First-principles data

Mg$_3$Pd$_3$As$_4$ (#160) (at the lattice parameters of Mg$_3$Ni$_3$As$_4$) was studied in DFT (PBEsol), where its ⟨d$_{NN}$⟩ equals 2.559 Å and its Pd-site bond length averaged over the 4 nearest neighbours equals 2.595 Å. Within MACE-MPA-0 (machine-learned potential), Ga$_4$PAsSb$_2$ (#82) is found to have a lowest q = 0 optical phonon frequency ν$_{opt}$ (minus sign if imaginary) of 64.59 1/cm. Within PBE+D3(BJ), Ba$_3$AlAs$_3$ (#64) ([010], [001] shear strain component = +2.25%) is found to have a calculated electronic band gap of 0.68 eV. SrCaSn2O6 (P4/mmm) was studied in DFT (PBEsol), where its ΔE$_f$ equals -2.23 eV/atom. WFeCu$_2$Sb$_2$ (#99) (under uniaxial strain of +4.5% in the [110] direction, other dimensions fixed) was studied in DFT (PBEsol), where its max. atomic spin moment m$_s$ equals 2.003 Bohr magnetons, its E(ε) − E(0) equals 22.45 meV/atom and its axial stress under uniaxial loading (tensile positive) equals 9.390 GPa. Within revTPSS, Si$_3$GeN$_4$SeO (#1) (remark: doubtful) is found to have an electron effective mass m* of 0.69 mₑ. beta-P$_4$S$_5$ ([100], [010] shear strain component = +3.6%) was studied in rev-vdW-DF2, where its calculated lowest direct band-gap energy E$_{dir}$ equals 2.053 eV. Mg2AsCl (P3m1) was studied in PBE+D3(BJ), where its Voigt–Reuss–Hill shear modulus equals 18.99 GPa, its Hill Young's modulus E$_H$ equals 50.65 GPa, its elastic stiffness constant C$_{11}$ equals 90.47 GPa, its elastic stiffness constant C$_{12}$ equals 36.66 GPa and its elastic stiffness constant C$_{13}$ equals 26.63 GPa. WS2 (P63/mmc) (+1.6% biaxial strain in the (0001) plane) was studied in GW (G0W0@LDA), where its calculated electronic band gap equals 1.33 eV. Experimentally, unstrained WS2 (2H, P63/mmc) has a band gap of 1.35 eV (bulk). L12 Fe$_3$Pd (#221) was studied in r2SCAN+rVV10 (remark: doubtful: it includes the strain energy of another functional's geometry), where its ΔE$_f$ equals 0.03 eV/atom. Within DFT (PBEsol), Fe$_2$AsO$_5$ (#74) is found to have a max. atomic spin moment m$_s$ of 3.698 Bohr magnetons. Within DFT (PBEsol), FePdPtNi (#47) is found to have a ΔE$_f$ of -0.12 eV/atom.